When the reaction O-[C3H9Si]* + InMe3 → O-InMe2* + [C3H9Si]Me (InMe3 = trimethylindium) at a full inhibitor layer of (dimethylamino)trimethylsilane (bound by SiMe3(NMe2) + H* → SiC3H9* + C2H7N; 2.5 per nm²), less one molecule per cell, on non-crystalline HfO2 with 6.7 surface OH groups per square nanometer (1.19 nm² cell, gas at 10 Pa) is calculated with transition-state theory on rev-vdW-DF2//r2SCAN+rVV10 (remark: not checked against measurements; one patch of a glass that a learned potential made; with estimated vibrations), the decadic logarithm of the rate coefficient in s⁻¹ for reaction out of the adsorbed state at 250 °C is -9.3.